Calculated properties

According to BEEF-vdW, the MgMnSi(100) surface in P4/nmm (5.7 Å thick film) has a workfunction of 4.34 eV.
According to DFT (PBEsol), the Sn4BiTe5(110) surface in I4/m (7.0 Å thick film) has a surface energy γ of 0.31 J m⁻².
At the r2SCAN meta-GGA level, SrY2O4 in Cmcm shows a ΔEf of -3.65 eV atom⁻¹.
At the MACE-MPA-0 (machine-learned potential) level, CuIn4 in P4/nbm shows a VRH shear modulus G of 6.57 GPa, a Young's modulus E in the Hill approximation of 18.73 GPa, a ν_VRH of 0.425, a polycrystalline P-wave velocity of 2.636 km s⁻¹, a polycrystalline shear wave velocity of 0.951 km s⁻¹ and a Debye temperature (elastic) of 111.6 K.
According to HSE06 hybrid DFT, the indium metal(11-20) surface in P6_3/m (8.8 Å thick film) has a computed bandgap of 0.00 eV. Experiment gives bulk In (I4/mmm) a band gap of 0 eV (a metal, no gap).
At the r2SCAN meta-GGA level, Cr-site vanadium in Cr4Ga in I4/m (5% V substitution) shows a lattice parameter along the a axis of 6.403 Å, a unit-cell parameter c of 2.896 Å, a ⟨d⟩ from the doped site to its 14 NNs of 2.665 Å and a change in cell volume per atom of 0.676 %.
At the vdW-DF-cx level, Li2BaAsP in Fmm2 shows a cell volume per atom of 21.0 Å³/atom.
At the DFT (PBEsol) level, neutral interstitial F (F_i) in ordered GaAs0.6Sb0.4 in Cm (30-atom supercell, elemental reference states) (remark: doubtful) shows a ΔEf of -2.09 eV.
According to HISS, the K2HgTe2(001) surface in C2/m (8.4 Å thick film) has a computed bandgap of 2.91 eV.
At the HSE06 hybrid DFT level, Mg-site Ge (GeMg) in magnesium dicarbide in P4_2/mnm (site fraction 1/16) shows a computed maximum gap around the Fermi energy of 2.038 eV and a computed highest occupied to lowest unoccupied eigenvalue gap of 2.038 eV.
At the r2SCAN meta-GGA level, the clinopyroxene cobalt metagermanate(001) surface (4.9 Å thick film) shows an ionization potential of 5.76 eV.
According to DFT-LDA, a neutral K vacancy (VK) (6-fold site) in K2SnSe3 in P-1 (cell size N_atoms = 36) has a cell spin magnetic moment of 1 Bohr magnetons and a maximum local spin moment of 0.405 Bohr magnetons.
At the r2SCAN+rVV10 level, a neutral Se vacancy (site 1 of 5) in a sheet of InGa5TeSe5 (36-atom cell) (remark: doubtful) shows an electron affinity of 4.63 eV.
At the r2SCAN+rVV10 level, the MgZrAl(10-10) surface in P-62m (6.8 Å thick film) (remark: doubtful: it includes the strain energy of another functional's geometry) shows a surface energy γ of 1.75 J m⁻².
According to r2SCAN meta-GGA, Sc-site Pt (PtSc) in delafossite ScCuO2 in R-3m (site fraction 1/7) has a lattice parameter along the a axis of 3.207 Å, a unit-cell parameter c of 17.14 Å, a ⟨d⟩ from the doped site to its 6 NNs of 2.167 Å and a change in cell volume per atom of 0.060 %.
At the HSE06 hybrid DFT level, Ge8Ru2AsP7 in P1 (far pair) shows a lattice parameter along the a axis of 8.912 Å, a length of lattice vector b of 9.473 Å, a unit-cell parameter c of 9.833 Å and a minimum As–As separation of 4.828 Å.
According to r2SCANh, Si-site B (BSi) in TiSiC2 in P3m1 (site fraction 1/9) has a computed maximum gap around the Fermi energy of 1.291 eV and a computed highest occupied to lowest unoccupied eigenvalue gap of 0.000 eV.
According to DFT (PBEsol), Fe4PtPd in F-43m has a c44 of 115.8 GPa, a maximum local spin moment of 2.296 Bohr magnetons and a ν_VRH of 0.296.
According to HSEsol+SOC, the AgBiOSe(101) surface in P4/nmm (3.7 Å thick film) (remark: doubtful: it includes the strain energy of another functional's geometry) has a surface energy γ of 0.42 J m⁻².
According to DFT-LDA, the In2AlN2As(100) surface in Imm2 (9.2 Å thick film) has an ionization potential of 5.35 eV.
At the r2SCAN meta-GGA level, Ga-site Zn (ZnGa) (9-fold site) in YPd6Ga4 in P-6m2 (site fraction 1/12) shows a substitution energy E_sub of 0.59 eV.
At the HISS level, an atomically thin sheet of AsSeCl in P6_3mc (5-layer) (remark: doubtful: the k-mesh, or the interpolation on it, may be too coarse) shows a workfunction of 7.91 eV.
At the B1WC level, MgCd2STeSe in C2/c shows a computed bandgap of 0.79 eV.
At the LDA (VWN) level, SrY4Se5 in R-3m shows a D(E) averaged from about 0.4 eV below to about 0.4 eV above EF of 0.424 states/eV per atom.
At the HSE06 hybrid DFT level, the MgSnPAs(010) surface in Cc (4.2 Å thick film) shows an ionization potential of 6.02 eV.
At the r2SCAN meta-GGA level, Sr3GaO in Pm-3m shows a D(E) averaged from about 0.4 eV below to about 0.4 eV above EF of 0.649 states/eV per atom.
According to r2SCAN meta-GGA, Zn substituting for Cu (site 1 of 3) in Sc2Cu4Ga3Al in P-4m2 (1 in 16) has a D(E) averaged from about 0.4 eV below to about 0.4 eV above EF of 0.465 states/eV per atom.
At the optB88-vdW level, the ordered Sn0.5Ge0.5O2(110) surface in I4_1md (9.2 Å thick film) shows an electron affinity of 6.86 eV.
At the DFT-LDA level, Ti4Ir3 in R-3 shows a computed bandgap of 0.00 eV.
At the r2SCAN meta-GGA level, Mo-site Zr (ZrMo) (site 1 of 3) in WMo5N6 in R32 (site fraction 1/20) shows a substitution energy E_sub of -3.14 eV.
At the r2SCAN meta-GGA level, Cu-site Ag (AgCu) in CaNi3CuB in P6/mmm (site fraction 1/6) shows a lattice parameter along the a axis of 5.071 Å, a unit-cell parameter c of 6.825 Å, a ⟨d⟩ from the doped site to its 6 NNs of 2.571 Å and a change in cell volume per atom of 1.500 %.
According to r2SCAN+D3(BJ), the ScAgCuIn(110) surface in F-43m (11.5 Å thick film) has a surface energy γ of 1.60 J m⁻².